formula; space group; case; method; result
Ba2MgPt2Sn3; Cm, no. 8; -; r²SCAN; "σ_abs/V for a small spherical nanoparticle in water at λ = 400–700 nm 20 μm²/μm³; σ_abs/V for a small spherical nanoparticle in water at λ = 700–1350 nm 7.6 μm²/μm³"
Cs3LaAc2O6; C2/m; -; r²SCAN; V/N 22.3 Å3/atom
Ba4Sb2SiSe11; Cmc21, no. 36; -; r2SCAN+rVV10; formation energy -1.32 eV per atom
Ti3Co2Ni; P4/mmm; -; r²SCAN; total magnetic moment per atom 0.00 μ_B/atom
MgFeGeO4; Imma, no. 74; -; r2SCAN+U; "stiffness coefficient c44 90.4 GPa; stiffness coefficient c55 100 GPa; stiffness coefficient c66 66.6 GPa"
Ag2Sc2NpSe6; C2/m; 237Np Mössbauer spectrum; r2SCAN+rVV10; Np Mössbauer isomer shift with respect to NpAl2 1 mm/s
Ba2BeN2; I4/mmm, no. 139; -; r²SCAN; "electron density-of-states effective mass 3.0 mₑ; effective density of states in the conduction band at 300 K 1.3e+20 cm⁻³; energy separation to the next conduction band 1.18 eV; hole eff. mass 0.91 mₑ; valence band DOS mass 2.5 mₑ; VB effective density of states at 300 K 9.7e+19 cm⁻³"
Ba2ZnSbAs; P21/m, no. 11; -; r2SCAN+rVV10; "distance between the nearest zinc and arsenic atoms 2.35 angstrom; distance between the nearest zinc and antimony atoms 2.71 angstrom; distance between the nearest barium and arsenic atoms 3.11 angstrom"
K2BaYF8; I-4m2, no. 119; -; r²SCAN; "volume magnetization μ0M 0.055 T; spin polarization at EF -100 %"
Y3Ir2PtIn3; P-62m, no. 189; -; r²SCAN; "occupation n_5s per In atom 1.1; DOS-weighted average of E − EF over occupied In 5s states -6.11 eV; occupation n_5p per In atom 2.2; DOS-weighted average of E − EF over occupied In 5p states -2.94 eV"
AlNbO4; I41md, no. 109; -; r2SCAN+SOC; "energy separation of the spin-split valence bands 0.00 meV; conduction-electron spin splitting 11 meV; CB spin-splitting coefficient α 0.10 eV Å"
La6As3Te2Se; C2/m, no. 12; -; r2SCAN+rVV10; "DOS-weighted average of E − EF over occupied As 4p states -2.61 eV; occupation n_5s per Te atom 1.6; DOS-weighted average of E − EF over occupied Te 5s states -12.00 eV; occupation n_5p per Te atom 4.4; DOS-weighted average of E − EF over occupied Te 5p states -3.73 eV; occupation n_4p per Se atom 4.6"